First-principles data

Rh₂CaGe₂ (space group I4/mmm), (101) facet, outermost layer Ca, subsurface Rh by r²SCAN -> E_vac − EF 2.64 eV
In₃Mg₅ (space group Fmmm), (110) facet, outermost layer In3Mg5, subsurface In3Mg5 by r²SCAN -> surface energy 0.54 J/m²